compound, space group, theory, Al NQCC (absolute value) [MHz], highest-frequency Al NQR line [MHz]
LaAu8Al2, "P-1, no. 2", DFT (r2SCAN), 5.21, 1.38